DFT results

BaCaTi2O6 (R3m) by PBEsol => orientationally averaged effective hole mass (harmonic average) 1.245 mₑ
ZrSn2S3Se3, sheet by PBEsol => orientationally averaged effective hole mass (harmonic average) 0.198 mₑ
SnGeSe2, 2D slab, in-plane strain: +4%, biaxial by PBE => orientationally averaged effective hole mass (harmonic average) 0.300 mₑ
GaAlN2 (P3m1), +2% uniaxial strain along [1-100], other dimensions held by PBE => orientationally averaged effective hole mass (harmonic average) 0.601 mₑ, total energy per atom referenced to zero strain 4.633 meV per atom, σ (uniaxial, tension positive) 6.740 GPa
monoclinic NiWO4, +1.5% uniaxial deformation along [001] by PBEsol+U (remark: doubtful) => orientationally averaged effective hole mass (harmonic average) 1.268 mₑ
B3 ZnO, (111) biaxial strain, ε = +1.5% by r²SCAN => orientationally averaged effective hole mass (harmonic average) 0.582 mₑ, total energy per atom referenced to zero strain 4.312 meV per atom, mean in-plane stress (negative in compression) 3.841 GPa; vs experiment: unstrained ZnO (P63mc): hole mass = 0.59 m_e (overall value)
Hf2N2O (Cm), strained +4.5% in shear between [010] and [100] by PBEsol => orientationally averaged effective hole mass (harmonic average) 1.141 mₑ, total energy per atom referenced to zero strain 10.71 meV per atom, shear stress component 6.532 GPa
TiSi2O6 (C2), -2.4% uniaxial deformation along [010] by PBE => orientationally averaged effective hole mass (harmonic average) 2.696 mₑ, total energy per atom referenced to zero strain 1.822 meV per atom, σ (uniaxial, tension positive) -1.227 GPa
GeHfO4 (Cmmm) by PBE+U => orientationally averaged effective hole mass (harmonic average) 1.714 mₑ
Ga5InAs6 (P3m1) by r²SCAN => orientationally averaged effective hole mass (harmonic average) 0.127 mₑ, Voigt–Reuss–Hill shear modulus 42.81 GPa, VRH-averaged elastic modulus E 106.4 GPa, elastic stiffness coefficient c11 132.3 GPa, elastic stiffness coefficient c12 40.65 GPa
Pb2HfTiO6 (Pmm2) by PBEsol (remark: doubtful) => orientationally averaged effective hole mass (harmonic average) 0.505 mₑ
Ge2SnTiO6 (P4/mmm) by PBE (remark: doubtful) => orientationally averaged effective hole mass (harmonic average) 1.531 mₑ